Computed values

Q: What does LAK on r2SCAN geometries give for an O atom (bonded to 2 Ga and 1 Zn; to 3 Ga and 1 Zn without the defect; 3.19 Å from the defect) at an O vacancy holding two H (charge +2; as one H on metal and a hydroxyl; the missing O was bonded to 2 Ga and 1 Zn; nearest metals Ga at 1.6 Å, Zn at 2.7 Å, Ga at 2.8 Å, Ga at 2.8 Å and Ga at 3.1 Å) in amorphous oxide with a metal composition of In:Ga:Zn = 1:2:1 (remark: such values missed their lab check; a learned potential made the glass)?
A: The NQCC C_Q for ¹⁷O is 5.70 MHz.

Task: estimate the HSE06 on r2SCAN geometries result for an O atom (bonded to 1 Ga and 2 Zn; 3.11 Å from the defect) at an O vacancy (charge +2; the missing O was bonded to 3 Ga; nearest metals Ga at 1.9 Å, Ga at 2.1 Å, Ga at 2.4 Å, Ga at 3.3 Å and Ga at 3.3 Å) in amorphous In-Ga-Zn oxide (In:Ga:Zn = 1:3:2) (remark: such values missed their lab check; a learned potential made the glass; includes a lasting rearrangement of the glass).
Answer: NQCC C_Q for ¹⁷O 4.45 MHz

Task: estimate the r2SCAN with semicore states result for an O atom (bonded to 2 In and 1 Ga at 1.90 to 2.07 Å) in amorphous In-Ga oxide (In:Ga = 3:1) (defect-free, quenched sample 8) (remark: such values missed their lab check; a learned potential made the glass).
Answer: NQCC C_Q for ¹⁷O 4.40 MHz

Q: What does HSE06 on r2SCAN geometries give for an O atom (bonded to 2 In and 1 Zn; to 2 In and 2 Zn without the defect; 1.51 Å from the defect) at interstitial H (charge -1; as a hydroxyl; nearest metals Zn at 2.2 Å, Zn at 2.4 Å, In at 2.5 Å, Zn at 2.7 Å and In at 2.7 Å) in amorphous oxide with a metal composition of In:Ga:Zn = 5:1:6 (remark: such values missed their lab check; a learned potential made the glass; it may ionize in a larger cell; metals trap two of the electrons, and in HSE06 such forms are almost never as stable as charge +1)?
A: The NQCC C_Q for ¹⁷O is 3.04 MHz.

Q: What does HSE06 on r2SCAN geometries give for an O atom (bonded to 2 Ga and 1 Zn; 3.21 Å from the defect) at an O vacancy (charge +2; the missing O was bonded to 3 Ga; nearest metals Ga at 1.7 Å, Ga at 2.4 Å, Ga at 2.7 Å, Ga at 2.9 Å and Ga at 3.2 Å) in a-GaZnO (Ga:Zn = 5:1) (remark: such values missed their lab check; a learned potential made the glass)?
A: The NQCC C_Q for ¹⁷O is 6.13 MHz.

Q: What does LAK on r2SCAN geometries give for an O atom (bonded to 1 In and 3 Zn at 1.92 to 2.13 Å) in amorphous oxide with a metal composition of In:Ga:Zn = 2:1:2 (defect-free, melt-quenched sample 5) (remark: such values missed their lab check; a learned potential made the glass)?
A: The NQCC C_Q for ¹⁷O is -1.87 MHz.

Task: estimate the r²SCAN result for an O atom (bonded to 1 In and 2 Ga; 3.70 Å from the defect) at interstitial H (charge +1; as a hydroxyl; nearest metals Ga at 2.4 Å, Ga at 2.5 Å, Ga at 2.6 Å, Ga at 3.0 Å and Ga at 3.4 Å) in amorphous In-Ga oxide (In:Ga = 1:5) (remark: such values missed their lab check; a learned potential made the glass).
Answer: NQCC C_Q for ¹⁷O 4.15 MHz and quadrupolar asymmetry 0.65

Task: estimate the r²SCAN result for an O atom (neighbours Zn at 2.03 Å (which has 4 O), In at 2.11 Å (6 O), Ga at 2.15 Å (5 O), In at 2.31 Å (4 O), Zn at 2.45 Å (5 O); 3.26 Å from the defect) at an O vacancy holding one H (charge -1; as H on metal; the missing O was bonded to 1 In, 1 Ga and 2 Zn; nearest metals In at 2.0 Å, Zn at 2.0 Å, Zn at 2.1 Å, Ga at 2.2 Å and Zn at 3.4 Å) in amorphous In-Ga-Zn oxide (In:Ga:Zn = 1:1:2) (remark: such values missed their lab check; a learned potential made the glass; metals trap two of the electrons, and in HSE06 such forms are almost never as stable as charge +1).
Answer: NQCC C_Q for ¹⁷O 2.89 MHz and quadrupolar asymmetry 0.39

Q: What does LAK on r2SCAN geometries give for an O atom (bonded to 2 In, 1 Ga and 1 Zn; 3.59 Å from the defect) at interstitial H (charge -1; as H on metal; nearest metals In at 1.9 Å, In at 2.0 Å, In at 2.7 Å, In at 2.9 Å and In at 3.5 Å) in amorphous In-Ga-Zn oxide (In:Ga:Zn = 4:1:1) (remark: such values missed their lab check; a learned potential made the glass; usually not the lowest form at this charge)?
A: The NQCC C_Q for ¹⁷O is -2.22 MHz.

Task: estimate the r²SCAN result for an O atom (bonded to 2 Ga and 1 Zn; 3.81 Å from the defect) at interstitial H (charge -1; as a hydroxyl; nearest metals Zn at 2.4 Å, Zn at 2.5 Å, Ga at 2.6 Å, Ga at 2.7 Å and Zn at 2.7 Å) in a-GaZnO (Ga:Zn = 1:1) (remark: such values missed their lab check; a learned potential made the glass; metals trap two of the electrons; includes a lasting rearrangement of the glass).
Answer: NQCC C_Q for ¹⁷O 5.37 MHz and quadrupolar asymmetry 0.26

Task: estimate the r2SCAN with semicore states result for an O atom (bonded to 3 Ga and 1 Zn at 1.89 to 2.41 Å) in a-GaZnO (Ga:Zn = 2:1) (defect-free, melt-quenched sample 7) (remark: such values missed their lab check; a learned potential made the glass).
Answer: NQCC C_Q for ¹⁷O 3.45 MHz

Q: What does LAK on r2SCAN geometries give for an O atom (bonded to 2 In, 1 Ga and 1 Zn; 2.57 Å from the defect) at an O vacancy holding one H (charge -1; as H on metal; the missing O was bonded to 1 In, 1 Ga and 1 Zn; nearest metals Ga at 1.6 Å, In at 1.9 Å, Zn at 1.9 Å, Ga at 3.2 Å and In at 3.5 Å) in a-InGaZnO4 cooled at a rate of 3 × 10¹² K/s (remark: such values missed their lab check; a learned potential made the glass; metals trap two of the electrons, and in HSE06 such forms are almost never as stable as charge +1; includes a lasting rearrangement of the glass)?
A: The NQCC C_Q for ¹⁷O is 5.73 MHz.

Q: What does LAK on r2SCAN geometries give for an O atom (bonded to 4 In; 3.22 Å from the defect) at an O vacancy holding one H (charge -1; as H on metal; the missing O was bonded to 2 In, 1 Ga and 1 Zn; nearest metals Ga at 2.1 Å, In at 2.1 Å, Zn at 2.5 Å, In at 2.5 Å and In at 3.6 Å) in amorphous oxide with a metal composition of In:Ga:Zn = 3:2:1 (remark: such values missed their lab check; a learned potential made the glass; metals trap two of the electrons, and in HSE06 such forms are almost never as stable as charge +1; includes a lasting rearrangement of the glass)?
A: The NQCC C_Q for ¹⁷O is 2.22 MHz.

Q: What does HSE06 on r2SCAN geometries give for an O atom (bonded to 1 In, 1 Ga and 2 Zn; 2.92 Å from the defect) at an O vacancy holding one H (charge -1; as H on metal; the missing O was bonded to 1 Ga and 3 Zn; nearest metals Ga at 1.8 Å, Zn at 2.0 Å, Zn at 2.0 Å, Zn at 2.6 Å and In at 3.3 Å) in amorphous In-Ga-Zn oxide (In:Ga:Zn = 1:3:6) (remark: such values missed their lab check; a learned potential made the glass; it may ionize in a larger cell; metals trap two of the electrons, and in HSE06 such forms are almost never as stable as charge +1; the sign means little, as η is near 1)?
A: The NQCC C_Q for ¹⁷O is 3.15 MHz.

Q: What does HSE06 on r2SCAN geometries give for an O atom (bonded to 2 Ga and 2 Zn; 2.88 Å from the defect) at an O vacancy (charge 0; the missing O was bonded to 1 Ga and 2 Zn; nearest metals Zn at 1.6 Å, Zn at 1.6 Å, Ga at 1.6 Å, Zn at 3.2 Å and Zn at 3.4 Å) in a-GaZnO (Ga:Zn = 1:5) (remark: such values missed their lab check; a learned potential made the glass; the sign means little, as η is near 1)?
A: The NQCC C_Q for ¹⁷O is 4.03 MHz.

Q: What does LAK on r2SCAN geometries give for an O atom (bonded to 1 In and 2 Ga at 1.81 to 2.11 Å) in a-InGaO (In:Ga = 1:2) (defect-free, melt-quenched sample 6) (remark: such values missed their lab check; a learned potential made the glass)?
A: The NQCC C_Q for ¹⁷O is 5.19 MHz.

Q: What does LAK on r2SCAN geometries give for an O atom (bonded to 2 Ga and 1 Zn at 1.84 to 2.02 Å) in amorphous Ga-Zn oxide (Ga:Zn = 1:2) (defect-free, quenched sample 7) (remark: such values missed their lab check; a learned potential made the glass)?
A: The NQCC C_Q for ¹⁷O is 4.28 MHz.

Task: estimate the r²SCAN result for an O atom (bonded to 1 In and 3 Zn; 2.98 Å from the defect) at interstitial H (charge -1; as H on metal; nearest metals Zn at 1.7 Å, In at 2.1 Å, In at 2.2 Å, In at 3.0 Å and In at 3.0 Å) in amorphous In-Zn oxide (In:Zn = 2:1) (remark: such values missed their lab check; a learned potential made the glass; usually not the lowest form at this charge).
Answer: NQCC C_Q for ¹⁷O 2.69 MHz and quadrupolar asymmetry 0.66

Task: estimate the LAK on r2SCAN geometries result for an O atom (neighbours Zn at 1.99 Å (which has 4 O), In at 2.14 Å (6 O), In at 2.21 Å (5 O), In at 2.44 Å (6 O); 2.55 Å from the defect) at an O vacancy holding one H (charge -1; as H on metal; the missing O was bonded to 1 In and 2 Zn; nearest metals Zn at 1.6 Å, Zn at 1.8 Å, In at 1.8 Å, In at 2.8 Å and Zn at 2.8 Å) in amorphous oxide with a metal composition of In:Ga:Zn = 1:1:4 (remark: such values missed their lab check; a learned potential made the glass; metals trap two of the electrons, and in HSE06 such forms are almost never as stable as charge +1).
Answer: NQCC C_Q for ¹⁷O 1.30 MHz and quadrupolar asymmetry 0.46

Q: What does r²SCAN give for an O atom (bonded to 3 In and 1 Zn; 3.29 Å from the defect) at an O vacancy with one H 2.8 Å away (charge -1; as H on metal; the missing O was bonded to 2 In, 1 Ga and 1 Zn; the metals nearest to the vacant site are In at 1.5 Å, In at 2.1 Å, Zn at 2.2 Å, Ga at 2.2 Å and Ga at 3.4 Å) in amorphous oxide with a metal composition of In:Ga:Zn = 3:1:2 (remark: such values missed their lab check; a learned potential made the glass; metals trap two of the electrons, and in HSE06 such forms are almost never as stable as charge +1)?
A: The NQCC C_Q for ¹⁷O is 2.82 MHz and the quadrupolar asymmetry is 0.42.

Task: estimate the HSE06 on r2SCAN geometries result for an O atom (bonded to 3 Ga; 3.84 Å from the defect) at an O vacancy (charge 0; the missing O was bonded to 3 Ga; nearest metals Ga at 1.5 Å, Ga at 1.6 Å, Ga at 2.1 Å, Ga at 3.2 Å and Ga at 3.4 Å) in amorphous Ga2O3 (a-Ga2O3) (remark: such values missed their lab check; a learned potential made the glass).
Answer: NQCC C_Q for ¹⁷O 6.96 MHz

Q: What does LAK on r2SCAN geometries give for an O atom (bonded to 3 In and 1 Zn at 2.11 to 2.18 Å) in amorphous In-Ga-Zn oxide (In:Ga:Zn = 3:1:1) (defect-free, quenched sample 8) (remark: such values missed their lab check; a learned potential made the glass)?
A: The NQCC C_Q for ¹⁷O is 1.36 MHz.

Q: What does LAK on r2SCAN geometries give for an O atom (bonded to 2 In and 2 Zn; 3.03 Å from the defect) at an O vacancy with one H 3.6 Å away (charge -1; as H on metal; the missing O was bonded to 1 In and 3 Zn; the metals nearest to the vacant site are In at 2.0 Å, Zn at 2.1 Å, In at 2.4 Å, In at 2.6 Å and Zn at 3.1 Å) in a-InZnO (In:Zn = 1:1) (remark: such values missed their lab check; a learned potential made the glass; it may ionize in a larger cell; metals trap two of the electrons, and in HSE06 such forms are almost never as stable as charge +1)?
A: The NQCC C_Q for ¹⁷O is -2.30 MHz.

Q: What does r²SCAN give for an O atom (bonded to 2 In and 1 Ga; 2.74 Å from the defect) at an O vacancy (charge +2; the missing O was bonded to 2 In and 1 Zn; nearest metals Zn at 2.4 Å, Zn at 2.6 Å, In at 2.7 Å, In at 3.0 Å and In at 3.1 Å) in amorphous oxide with a metal composition of In:Ga:Zn = 2:1:3 (remark: such values missed their lab check; a learned potential made the glass; the sign means little, as η is near 1)?
A: The NQCC C_Q for ¹⁷O is 4.85 MHz and the quadrupolar asymmetry is 0.99.